DFT results

When holes in MgCdSeS (P3m1) is calculated with r²SCAN + SOC, the maximum power factor divided by relaxation time at 600 K with a Seebeck coefficient magnitude of at least 100 μV/K is 17 ×10¹⁰ W/(m K² s).
When PdSb2O6 (P4_2/mnm) is calculated with r2SCAN, the average phonon frequency of the Pd atoms is 182 cm⁻¹, the average phonon frequency of the Sb atoms is 231 cm⁻¹ and the average phonon frequency of the O atoms is 455 cm⁻¹.
We ran r²SCAN+U on orthorhombic LuMnO3 (300 K) and found that its median phonon mean free path for heat conduction is 18 nm, its median phonon group velocity (heat-carrying modes) is 2.6 km s⁻¹ and its median lifetime of heat-carrying phonons is 7.7 ps.
We ran r²SCAN+rVV10 on Y4Te2SeS4 (C2/m) and found that its specific heat at constant volume at 298 K is 0.314 J/(g K).
When Ba2MnO4 (I4/mmm) is calculated with r²SCAN+U, the vibrational Helmholtz energy A_vib at 50 K is 51 meV/atom, the vibrational Helmholtz energy A_vib at 100 K is 49 meV/atom, the vibrational Helmholtz energy A_vib at 200 K is 37 meV/atom, the vibrational Helmholtz energy A_vib at 298 K is 17 meV/atom, the vibrational Helmholtz energy A_vib at 600 K is -86 meV/atom and the vibrational Helmholtz energy A_vib at 1000 K is -278 meV/atom.
We ran r²SCAN+rVV10 on K4CdP2 (R-3m) and found that its specific heat at constant volume at 298 K is 0.507 J/(g K).
We ran r²SCAN + SOC on p-type carriers in Sc2TeO6 (P321) (remark: The holes are so heavy that they may hop rather than move in bands, which the calculation assumes) and found that its thermoelectric power at 300 K and a carrier density of 1e+18 cm⁻³ is 761 uV/K, its thermoelectric power at 300 K and a carrier density of 1e+19 cm⁻³ is 563 uV/K, its thermoelectric power at 300 K and a carrier density of 1e+20 cm⁻³ is 365 uV/K and its thermoelectric power at 300 K and a carrier density of 1e+21 cm⁻³ is 172 uV/K.
We ran HSE06 + SOC on mobile electrons in Na2TiO3 (C2/c) and found that its thermoelectric power at 600 K and a carrier density of 1e+18 cm⁻³ is -732 uV/K, its thermoelectric power at 600 K and a carrier density of 1e+19 cm⁻³ is -534 uV/K, its thermoelectric power at 600 K and a carrier density of 1e+20 cm⁻³ is -337 uV/K and its thermoelectric power at 600 K and a carrier density of 1e+21 cm⁻³ is -153 uV/K.
We ran r2SCAN on Cr2C (Pnnm) and found that its net spin moment is 0.00 μB per atom.
When CaIn2F8 (C2/m) is calculated with r2SCAN, the high-frequency dielectric constant is 2.20, the ionic contribution to the dielectric constant is 5.19, the optical index n is 1.48, the linear birefringence is 0.054, the reflectance in the transparent region below the gap is 0.038 and the electronic polarisability is 10.9 Å³ per formula unit.
When p-type carriers in Ba3Ga2N4 (Pnna) is calculated with HSE06 + SOC, the thermoelectric power at 900 K and a carrier density of 1e+18 cm⁻³ is 807 uV/K, the thermoelectric power at 900 K and a carrier density of 1e+19 cm⁻³ is 609 uV/K, the thermoelectric power at 900 K and a carrier density of 1e+20 cm⁻³ is 411 uV/K and the thermoelectric power at 900 K and a carrier density of 1e+21 cm⁻³ is 216 uV/K.
When Ba2AuScO4 (P4/mmm) is calculated with r2SCAN, the averaged Ba self-IFC is 95 N/m, the averaged Au self-IFC is 207 N/m, the averaged Sc self-IFC is 259 N/m and the averaged O self-IFC is 154 N/m.
When Mg2CoTa2O8 (C2/c) is calculated with r²SCAN+U, the averaged Mg self-IFC is 183 N/m, the averaged Co self-IFC is 155 N/m, the averaged Ta self-IFC is 588 N/m and the averaged O self-IFC is 237 N/m.
We ran r²SCAN+U on Ba3CoTa2O9 (P-3m1) (300 K) and found that its lattice thermal conductivity is 5.5 W/m·K, its κ_L (isotopically pure) is 5.5 W/m·K, its polycrystalline lattice thermal conductivity (100 nm grain size) is 4.0 W/m·K, its thermal diffusivity α (lattice only) is 2.2 mm²/s, its C_V is 2.47 MJ/(m³ K) and its heat-capacity-weighted anharmonic linewidth (% of frequency) is 1.7.
When p-type carriers in Cs2TiF6 (Fm-3m) is calculated with HSE06 + SOC (remark: The holes are so heavy that they may hop rather than move in bands, which the calculation assumes), the thermoelectric power at 600 K and a carrier density of 1e+18 cm⁻³ is 940 uV/K, the thermoelectric power at 600 K and a carrier density of 1e+19 cm⁻³ is 742 uV/K, the thermoelectric power at 600 K and a carrier density of 1e+20 cm⁻³ is 543 uV/K and the thermoelectric power at 600 K and a carrier density of 1e+21 cm⁻³ is 346 uV/K.
When spinel MnIn2O4 (600 K) is calculated with r²SCAN+U, the lattice thermal conductivity is 8.8 W/m·K, the κ_L (isotopically pure) is 8.8 W/m·K, the polycrystalline lattice thermal conductivity (100 nm grain size) is 4.8 W/m·K, the thermal diffusivity α (lattice only) is 3.0 mm²/s, the C_V is 2.95 MJ/(m³ K) and the heat-capacity-weighted anharmonic linewidth (% of frequency) is 3.2.
We ran r2SCAN on RbGa3 (I-4m2) and found that its specific heat at constant volume at 298 K is 0.327 J/(g K).
When Mg3BiSb (P2_1/m) (300 K) is calculated with r²SCAN+rVV10, the κ_lat (a axis) is 1.6 W/m·K, the lattice thermal conductivity along [010] is 3.4 W/m·K and the phonon thermal conductivity parallel to c is 2.0 W/m·K.
We ran r2SCAN on KY2CuS4 (Cmcm) and found that its Froehlich coupling parameter of the electron polaron is 1.86, its stabilisation energy of the electron polaron is 65 meV, its polaron mass for electrons is 1.1 mₑ, its dimensionless Fröhlich hole–phonon coupling constant is 2.05, its hole polaron binding energy is 73 meV and its m* (hole polaron) is 1.4 mₑ.
We ran r2SCAN on Si3As4 (P-43m) (600 K) and found that its median phonon mean free path for heat conduction is 44 nm, its median phonon group velocity (heat-carrying modes) is 2.5 km s⁻¹ and its median lifetime of heat-carrying phonons is 15 ps.
We ran r²SCAN + SOC on p-type carriers in double perovskite Sr2AlSbO6 and found that its thermoelectric power at 900 K and a carrier density of 1e+18 cm⁻³ is 831 uV/K, its thermoelectric power at 900 K and a carrier density of 1e+19 cm⁻³ is 633 uV/K, its thermoelectric power at 900 K and a carrier density of 1e+20 cm⁻³ is 434 uV/K and its thermoelectric power at 900 K and a carrier density of 1e+21 cm⁻³ is 238 uV/K.
When MnGe2F6 (P21/c) is calculated with r²SCAN+U, the RMS atomic displacement (F, a axis, 298 K) is 0.180 Å, the square root of the b-axis mean-square displacement of F at 298 K is 0.200 Å and the rms thermal displacement of F atoms parallel to c at 298 K is 0.171 Å.
We ran r²SCAN+U on SrMnO(BO3) (Pnma) and found that its 1D u_rms(Sr) at 0 K is 0.040 Å, its 1D u_rms(Mn) at 0 K is 0.040 Å, its 1D u_rms(B) at 0 K is 0.053 Å and its 1D u_rms(O) at 0 K is 0.057 Å.
When DyBi2O4I (P4/mmm) (at 600 K) is calculated with r2SCAN, the cubic anharmonic force as a percentage of the harmonic force at classical thermal displacements is 22, the percentage contribution of four-phonon processes to the scattering of heat-carrying phonons is 17 and the 100 × κ_C/(κ_P + κ_C) is 12.